Computed values

molybdenum disilicide (MoSi2), (4 3 -1) facet, C11b structure, unreconstructed, vicinal to (110), second lowest-energy edge termination in PBEsol at midway chemical potentials, whose least coordinated atom is Si with 5 neighbours, with 1 more Si atom per period than the crystal and its terraces would have / LDA on rescaled PBEsol geometries (remark: not checked against measurements) / workfunction: 4.7 eV
cobalt disilicide (CoSi2), (553) face, CaF₂ structure, non-reconstructed, cut off-axis from (111), complete Si–Co–Si sandwich atop each terrace, step-edge termination with the third lowest PBEsol energy midway between the Si-rich and Co-rich limits, fewest neighbors on Co (4), 1 fewer Si per edge repeat than bulk and terraces account for / PBEsol (remark: not checked against measurements) / workfunction: 4.8 eV
Ru(0001) with a quarter monolayer of C / RPBE (remark: the added element's arrangement is assumed) / workfunction: 5.3 eV
scandium trialuminide (Al3Sc) (space group Pm-3m, no. 221), (100) face, outer planes as cut: AlSc/Al2/AlSc/Al2 at depths of 0.0/2.0/4.1/6.1 Å / rev-vdW-DF2 (remark: not checked against measurements) / workfunction: 3.9 eV
Ir(100) single-crystal surface / PBEsol / workfunction: 5.7 eV
CuAl (310) (space group C2/m, no. 12), outer planes as cut: Cu/Al2/Al/Cu at depths of 0.0/0.4/0.5/0.9 Å, axes: 12.1 × 4.1 × 6.9 Å / optB88-vdW//rev-vdW-DF2 (remark: not checked against measurements) / workfunction: 4.6 eV
clean ZrN(100) slab / PBEsol on r2SCAN+rVV10 geometries / workfunction: 2.4 eV
Rh3Ni surface alloy on Rh(111), confined to the top layer / RPBE (remark: the program warned about an electronic state; the added element's arrangement is assumed) / workfunction: 4.9 eV
diplatinum silicide (Pt2Si) (space group I4/mmm, no. 139), (301) face, outer planes as cut: Pt/Si/Pt/Pt at depths of 0.0/0.3/0.6/1.3 Å, axes: 4.0 × 4.0 × 6.0 Å / RPBE//rev-vdW-DF2 (remark: not checked against measurements) / workfunction: 4.9 eV; vs experiment: Pt2Si (I4/mmm): work function = 5.6 eV (approximate mid-value of reported values)
Rh2Si (100) (space group Pnma, no. 62), outer planes as cut: Si/Rh/Rh/Rh at depths of 0.0/0.3/1.1/1.3 Å, axes: 5.5 × 3.9 × 7.4 Å / optB88-vdW//rev-vdW-DF2 (remark: not checked against measurements) / workfunction: 5.0 eV
Mo(110) with Ru in a quarter of its top layer / PBEsol (remark: the added element's arrangement is assumed) / workfunction: 4.7 eV
platinum silicide (PtSi) (space group Pnma, no. 62), (101) face, outer planes as cut: Si/Si/Si/Si at depths of 0.0/0.7/1.5/2.2 Å, axes: 5.7 × 3.6 × 6.0 Å / r2SCAN+rVV10//rev-vdW-DF2 (remark: not checked against measurements) / workfunction: 5.0 eV; vs experiment: PtSi (Pnma): work function = 4.97 eV